Computed values

1. C15b YMgNi₄: DFT-r2SCAN volume 14 Å³/atom
2. SrIn₃ (P6₃/mmc): r2SCAN+rVV10 net moment 0.0 μB/atom
3. YTa₃N₆ (P2₁/m), lithium interstitial: DFT-r2SCAN (remark: may include the filling of a band) binding energy of one added Li atom 0.82 eV, voltage for one added Li atom 0.82 V
4. CuS2 (Pnnm), (010) surface: DFT-r2SCAN adsorption energy of whole H2O in r2SCAN -0.37 eV
5. Ba₃AlO₅ (011) (Pnma): DFT-r2SCAN surface energy 0.6 J/m2
6. Li₃Bi₃Si₂O₁₀ (010) (Pc): DFT-r2SCAN surface energy 0.6 J/m2
7. Sb3AsS6 (Pmc21), Pd on Sb's site: the study of a defect (r2SCAN+rVV10, along one configuration coordinate) width of the defect's emission band at half its height, at 300 K 0.33 eV, defect's Huang-Rhys factor 21.1
8. CaLaNiFeO6 (Pc): DFT-r2SCAN theoretical least direct gap 0.71 eV
9. Sr₂NiSi (Amm2): DFT-r2SCAN energy of formation -0.3 eV/atom
10. La₂Rh₃Ga (R3̄m): DFT-r2SCAN volume 19 Å³/atom
11. ScCu2Si2 (I4/mmm), (103) surface: DFT-r2SCAN (remark: on (103), next to Cu, Sc and Si) energy of N2's fragments side by side in r2SCAN -0.35 eV
12. CeNiSi₂ (131) (Cmcm): DFT-r2SCAN adsorption energy of H by r2SCAN -0.30 eV, adsorption energy of CH3 by r2SCAN 0.37 eV, adsorption energy of H less that of CH3 by r2SCAN -0.66 eV